First-principles data

Formula, Symmetry, Case, Functional, Remark, Distance between Li and its nearest neighbor N in the +3 charge state [Å], off-center displacement of Li (charge state +3) [Å], Distance between Li and its nearest neighbor N in the +2 charge state [Å], off-center displacement of Li (charge state +2) [Å], Distance between Li and its nearest neighbor N in the +1 charge state [Å], off-center displacement of Li (charge state +1) [Å]
ordered Sc0.125Al0.875N, "Cm, monoclinic", "aluminum-site lithium, ordered compound, not a random alloy, Wyckoff site 2a, 4 × N at d_avg = 1.91 Å", DFT-HSE06, this charge state isn't settled, 1.87, 0.80, 1.90, 0.69, 1.93, 0.48